Calculated properties

bis(N,N'-diisopropylacetamidinato)manganese adsorbed on hydroxylated α-Al2O3(0001), with 15.3 bridging OH per nm², coverage 0.73 per nm², intact | RPBE-D3//r2SCAN+rVV10 (remark: not checked against measurements) | adsorption energy (negative if bound): -1.32 eV
InMe3 adsorbed on Si(111), with one H on each top Si atom, molecularly adsorbed at 0.87 per nm² | rev-vdW-DF2//r2SCAN+rVV10 (remark: not checked against measurements) | adsorption energy (negative if bound): -0.40 eV
SiMe3(OEt) adsorbed on Ru(0001), with a full layer of H in fcc hollows, molecularly adsorbed at 0.99 per nm² | r2SCAN+rVV10 (remark: not checked against measurements) | adsorption energy (negative if bound): -0.60 eV
WCl6 adsorption complex on clean Cu(111), molecularly adsorbed at 1.14 per nm² | r2SCAN+rVV10 (remark: this method missed its lab check) | adsorption energy (negative if bound): -2.40 eV
NH3* on Br-precovered Mo(110), 6.2 Br nm⁻², in-plane cell area 1.12 nm² | RPBE//rev-vdW-DF2 (remark: the same calculation in rev-vdW-DF2 missed its lab check on clean surfaces) | adsorption energy (negative if bound): -0.53 eV | change in adsorption energy from the clean surface (positive if weaker): 0.13 eV
benzotriazole adsorbed on bare TiN(100), molecularly adsorbed at 0.86 per nm² | r2SCAN+rVV10 (remark: this method missed its lab check; the program warned about an electronic state) | adsorption energy (negative if bound): -1.62 eV
adsorbed CH2CCHCCH on Al-terminated RuAl(100) | r2SCAN+rVV10//rev-vdW-DF2 (remark: the same calculation in rev-vdW-DF2 missed its lab check) | adsorption energy (negative if bound): -3.26 eV | formation energy (against CH4(g) and H2(g)): 7.08 eV
O3/a-HfO2 (6.7 F nm⁻²), molecularly adsorbed at 0.84 per nm² | HSE06-D3//r2SCAN+rVV10 (remark: not checked against measurements; the gap nearly closes, so it's sensitive to the cell and method; one small patch, and a learned potential made the glass; the surface is metastable, as it has a lower form) | adsorption energy (negative if bound): -0.37 eV